CH₃OH* decomposition to CH₂OH* + H* over Mo/N-terminated β-Mo₂N(001)
functional: harmonic transition-state theory on RPBE//rev-vdW-DF2
remark: the program warned about an electronic state
log10(k_rev/s⁻¹) at 300 °C, per site at unit coverages: 3.9

reaction Al(CH3CH(CH3)O)(N(CH3)2)* → Al(N(CH3)2)* + CH3CH(CH3)O* on Al-terminated Al3Ti(110)
functional: harmonic transition-state theory on rev-vdW-DF2
remark: this method missed its lab check on barriers
log10 of the forward rate constant in s⁻¹ at 200 °C: 2.5
log10 of the forward rate constant in s⁻¹ at 300 °C: 4.3
log10 of the forward rate constant in s⁻¹ at 400 °C: 5.6
log10(k_rev/s⁻¹) at 300 °C, per site at unit coverages: 9.9

N on Se's site beside N on Se's site across the layer in free-standing monolayer 2H-WSe2
functional: DFT-HSE06
remark: not checked against measurements
ΔHf(q = 0) vs N₂ gas and solid Se: 3.05 eV

bare (110) face of molybdenum, bis(cyclopentadienyl)dihydridomolybdenum adsorbed on a full inhibitor layer of aniline (bound by aniline → C6H6N* + ½ H2; 2.6 per nm²), at a gas pressure of 10 Pa, in a 1.54 nm² simulation cell
functional: transition-state theory on optB88-vdW//r2SCAN+rVV10
remark: not checked against measurements; with estimated vibrations
log10 of the equilibrium fractional coverage of the molecular (non-dissociated) precursor state at 250 °C, ignoring its reactions: -5.7

cubic AlOs [No. 221]
functional: r2SCAN + SOC + Boltzmann transport
remark: the same calculation in r2SCAN missed its lab check
phonon-limited electrical resistivity at 295 K: 7.75 micro-ohm cm
phonon-limited electrical resistivity at 373 K: 9.98 micro-ohm cm
phonon-limited electrical resistivity at 673 K: 18.4 micro-ohm cm

gaseous AlMe2(OAc), name: (acetato)dimethylaluminium
functional: binary-encounter-Bethe (BEB) theory on Hartree-Fock orbitals with an ωB97M-V threshold
remark: not checked against measurements
σ_ion (total, electron impact, 70 eV): 15.0 Å²
σ_ion (total, electron impact, 100 eV): 14.8 Å²
σ_ion (total, electron impact, 200 eV): 12.0 Å²
σ_ion (total, electron impact, 500 eV): 7.15 Å²
σ_ion (total, electron impact, 1000 eV): 4.36 Å²

gaseous GeMe3(OPh), name: trimethyl(phenoxy)germane
functional: B2GP-PLYP-D3(BJ)//ωB97X-D3(BJ)
remark: not checked against measurements; the ion is at best metastable
adiabatic EA: -0.68 eV
vertical detachment energy of the anion: 2.02 eV

clean TiN(100) surface, reaction SiMe3(NEt2) → SiMe3* + NEt2* (SiMe3(NEt2) = (diethylamino)trimethylsilane), cell footprint 1.16 nm²
functional: RPBE//r2SCAN+rVV10
remark: not checked against measurements
reaction energy from the separated reactants to the adsorbed products, with the surface annealed: 2.13 eV

one Al atom on free-standing pristine monolayer h-BN, at 4% biaxial tension
functional: HSE06+rVV10 on r2SCAN+rVV10 geometries
remark: the same calculation in r2SCAN+rVV10 missed its lab check
adsorption energy at the most stable site, relative to the isolated atom (positive = bound): 0.39 eV
penetration transition-state energy vs. free atom: 4.45 eV

gas-phase SnCl₃I fragmenting into SnCl₃ and atomic iodine
functional: PBE0-D3(BJ)//ωB97X-D3(BJ)
remark: not checked against measurements
ΔE_diss(0 K): 2.41 eV

rutile SnO2 [P42/mnm], interstitial Ru
functional: DD-RSH-CAM
remark: a lower state may be missing; this method missed its lab check on levels
zero-phonon energy for electron capture at a centre of charge +4: 2.53 eV
reorganization energy for electron capture by the q = +4 defect: 0.86 eV
average vibrational quantum for electron capture by a centre of charge +4: 70 meV
S (Huang–Rhys, lower bound) for e⁻ capture at q = +4: 12.4
classical NMP barrier (e⁻ capture, initial charge state +4): 0.81 eV
luminescence band maximum for radiative capture of an electron by the defect with charge +4: 1.67 eV

reaction HCl + GeH₂(OH)(GeH₃) → H₂O + GeH₂Cl(GeH₃) in aqueous solution, 1 M in pure H2O, no dissociation, no explicit solvent waters
functional: ωB97M-V/C-PCM//B3LYP-D4
remark: checked against only a few measurements
reaction Gibbs energy ΔrG at 25 °C: -47.5 kJ/mol

orthorhombic IrV₂B₂ [No. 58], structure optimized with r2SCAN, axes chosen so that b > a > c
functional: r2SCAN + SOC
a-axis ρ₀λ figure of merit in the constant-mean-free-path approximation: 23.4 ×10⁻¹⁶ Ω m²
resistivity–mean free path product for transport along b, constant-λ approximation: 17.6 ×10⁻¹⁶ Ω m²
product of bulk resistivity and electron mean free path for current along c, with constant mean free path: 10.1 ×10⁻¹⁶ Ω m²
ρ×λ figure of merit (constant mean free path, from the isotropic average of the conductivity tensor): 15.1 ×10⁻¹⁶ Ω m²

interstitial O in amorphous In-Zn-O with an In/Zn atomic ratio of 1/1, at a site where it rests at charge 0 as a peroxide ion, with O bonded to In at 2.19 Å, In at 2.23 Å, In at 2.30 Å, and O bonded to Zn at 1.99 Å, In at 2.27 Å, Fermi level at the conduction band minimum, against ½O2
functional: DFT-r2SCAN
remark: a learned potential made the glass; not checked against measurements, and a related check on crystals missed; one site in one model; includes a lasting rearrangement of the glass
defect formation energy E^f[X^q] for q = -2: -0.31 eV

a-InGaZnO₄ at a low density of 5.53 g/cm³, O atom (bonded to 1 In and 3 Zn at 1.93 to 2.31 Å), pristine structure from quench run 5
functional: r2SCAN with semicore states
remark: such values missed their lab check; a learned potential made the glass
C_Q(¹⁷O): 2.66 MHz

SiH3Br adsorbed on Si-terminated NbSi2(10-12)
functional: RPBE//rev-vdW-DF2
remark: the same calculation in rev-vdW-DF2 missed its lab check
adsorption energy E_ads (negative = bound): -0.23 eV
reaction energy to form it from the gases SiH₄, HBr and H₂: -0.91 eV